Calculated properties

| Compound | Symmetry | Method | Proportion of κ_L due to wave-like phonon tunnelling at 300 K (Boltzmann equation, r2SCAN) [%] | κ_L anisotropy (max/min) at 300 K from the r²SCAN phonon BTE | Lowest principal lattice thermal conductivity at 300 K from the phonon Boltzmann equation with r2SCAN force constants [W/(m·K)] | r2SCAN BTE mode-averaged phonon linewidth normalized by frequency at 300 K [%] | r2SCAN direction-averaged lattice thermal conductivity κ_L at 300 K [W/(m·K)] |
|---|---|---|---|---|---|---|---|
| SrNd4Si3O13 | P63 | Boltzmann equation in r²SCAN | 28.63 | 1.11 | 1.72 | 3.46 | 1.78 |